DFT results

the aqueous cleavage of the Si-Si bond of SiHF2-SiH3 (a cluster model of silicon) by OH⁻ with N(CH3)4⁺, 3 further explicit waters, etchant at 1 mol/L, its parts already together, associative path
functional: ωB97M-V/SMD//B3LYP-D4
remark: this method missed its lab check
E_el(adduct intermediate) − E_el(separated reactants): -134.1 kJ mol⁻¹
relative electronic energy of TS2 (Si-Si breaking and H transfer) vs. separated reactants: -69.2 kJ mol⁻¹
product complex (PC) electronic energy relative to infinitely separated reactants: -245.8 kJ mol⁻¹

Al8SbAs7 (F-43m), Co on Al's site, an ordered alloy, on the 16e site with 3 As + 1 Sb neighbours at a mean 2.49 Å, with the pure elements as reservoirs
functional: r2SCAN with HSE06 band edges
remark: not checked against measurements
formation energy (E_F = E_g/2): 1.93 eV
ground-state defect charge for E_F − E_V = E_g/2: -1 e

OH-terminated m-HfO2(-111) (terminal OH: 2.3 nm⁻², bridging OH: 2.3 nm⁻²), N atom (bonded to 2 H and C, and to Hf of the surface; donating an H bond to O) of intact adsorbed tBuNH2, coverage 0.76 × 10¹⁴ cm⁻²
functional: PBEsol ΔSCF on r2SCAN+rVV10 geometries
remark: not checked against measurements
core-level N 1s binding-energy shift (relative to N bonded to 2 H and C in gaseous tBuNH2): -0.41 eV

AlN(0001) with OH on three in four of the top Al atoms and H2O on the rest, recoil ejection of Al(OH2) from the surface, whole Al(OH2) group kicked along the outward surface normal, 3 Al–N bonds to the surface, group's Al atom 2.36 Å below the topmost atom, 1.00 nm² cell, 0 K
functional: r2SCAN+rVV10 on r2SCAN geometries
remark: not checked against measurements
single-point removal energy of neutral Al(OH2) with no geometry optimization: 15.34 eV

the reaction cyclo[CH2CH2CH2CH2CHCH]* → cyclo[CH2CH2CH2CHCHCH]* + H* on Ir(100)
functional: r2SCAN+rVV10//rev-vdW-DF2
remark: not checked against measurements
ΔE_rxn (species adsorbed separately): -0.72 eV

Ni3Si (Pm-3m, cubic), Ru(Ni)
functional: DFT-r2SCAN
remark: not checked against measurements
defect formation energy of dissolved Ru, chemical potentials fixed by bulk Ru and bulk Ni: 0.83 eV

bare amorphous InGaZnO4, band of the rock of CH3 bonded to Ga (mixed with the rock of CH3 bonded to Al; 2 modes per cell) at the reacting site before the step AlMe2* → AlMe* + Me* (earlier: AlMe3 monomer dissociates at its bond to Me), supercell cross-section 1.2 nm²
functional: r2SCAN+rVV10
remark: not checked against measurements; one small patch, and a learned potential made the glass
integrated IR absorption intensity per cell, polarised along the surface normal: 8.1 km/mol

rhombohedral BaTiO3, Y(Ti)
functional: r2SCAN with HSE06 band edges
remark: a further charge may be stable; this method missed its lab check
max. stable charge state q: 1 e
minimum stable charge state: -1 e

amorphous Ga-Zn-O with Ga:Zn = 2:1, Ga atom (bonded to 4 O; 2.91 Å from the defect) at an O vacancy with one H 3.0 Å away (charge -1; as H on metal; the missing O was bonded to 2 Ga and 2 Zn; the metals nearest to the vacant site are Ga at 1.1 Å, Ga at 1.7 Å, Zn at 2.5 Å, Ga at 3.2 Å and Zn at 3.4 Å)
functional: DFT-r2SCAN
remark: such values missed their lab check; a learned potential made the glass; metals trap two of the electrons; includes a lasting rearrangement of the glass
⁷¹Ga QCC (C_Q): -10.4 MHz
EFG asymmetry parameter η: 0.87

HF2⁻-mediated Si–O bond scission in the SiO2 model cluster SiF3-OSi(OH)3 in water, 4 added explicit waters, c(etchant) = 1 mol/L, along the associative path
functional: LC-ωPBE-D3(BJ)/SMD//B3LYP-D4
remark: this method missed its lab check
product-complex free energy at 25 °C, referenced to the free reactants: -48.4 kJ mol⁻¹

third transition state in the aqueous cleavage of the Si-O bond of Si(OH)3-OH by acid hydrolysis with H3O⁺, 6 further explicit waters, etchant at 1 mol/L, associative path; at this point: Si-O breaks
functional: B3LYP-D4/C-PCM
Si–O(leaving group) distance: 2.346 Å
modulus of the imaginary frequency ω_i: 144 cm-1

hydroxyl-terminated hexagonal La2O3(0001) with a surface OH density of 10.0 nm⁻², O atom (in C6H19N3OTa; bonded to H and Ta, and to 2 La of the surface; donating an H bond to O) of the adsorbed product of the step O-Ta(NMe2)4* + H2O → O-Ta(NMe2)3(OH)* + HNMe2 (earlier: Ta(NMe2)5 binds at O-H and loses NMe2 as HNMe2), coverage 0.83 × 10¹⁴ cm⁻²
functional: HSE06 ΔSCF on r2SCAN+rVV10 geometries
remark: not checked against measurements; one of several forms of this termination; the surface is metastable, as it has a lower form; the product may have lower forms; a little less sure, as it converged slowly
shift in O 1s core ionisation energy relative to oxygen attached to 2 H in H2O gas: -5.23 eV

alpha-quartz GeO2 (P3121), V migration by the interstitial mechanism, path: the lowest for long-range travel along one line, charge +2
functional: DD-r2SCAN
remark: a rival form or path lies close; the supercell may bias an open shell's anisotropy; not checked against measurements
∂E_m/∂ε_biax in the (001) plane, tensile strain positive: 5 meV/%
minimum strain derivative of the migration barrier over orientations, uniaxial stress along [100] (tensile strain positive): -36 meV/%
upper limit over orientations of the slope of hopping barrier versus tensile strain, uniaxial loading along [100]: 33 meV/%

Al(Me-AMD)(C2H5)2 adsorbed on Al/Rh-terminated RhAl(110), Me-amd: N,N'-dimethylacetamidinate
functional: rev-vdW-DF2
remark: this method missed its lab check on binding energies
Gibbs adsorption energy within the harmonic approximation at 200 °C and 10 Pa: -0.14 eV
Gibbs adsorption energy within the harmonic approximation at 300 °C and 10 Pa: 0.21 eV

surface-hydroxylated (0001) α-Al2O3 (areal density of bridging OH = 15.3 nm⁻²), C atom (in a molecule with no bond to the surface; bonded to H, 2 C and Ru; one of 10 alike) of intact adsorbed RuCp2, coverage 0.73 × 10¹⁴ cm⁻²
functional: r2SCAN ΔSCF on r2SCAN+rVV10 geometries
remark: not checked against measurements
core-level C 1s binding-energy shift (relative to C bonded to H, 2 C and Ru in gaseous RuCp2): -0.87 eV
initial-state part of the C 1s shift (relative to C bonded to H, 2 C and Ru in gaseous RuCp2): -0.19 eV
final-state (screening) part of the C 1s shift (relative to C bonded to H, 2 C and Ru in gaseous RuCp2): -0.68 eV

N_O substitutional defect near the Al2O3/Al0.25Ga0.75N(0001) interface, Ga-face (0001) Al0.25Ga0.75N against a-Al2O3, interface 1, 0.7 Å into the amorphous side, local environment 2 Al + 1 Ga
functional: HISS
remark: one site in one model; the glass itself may hold the carrier; the same calculation in HSE06 missed its lab check
+3/+2 trap level above the Al0.25Ga0.75N valence band edge: 0.62 eV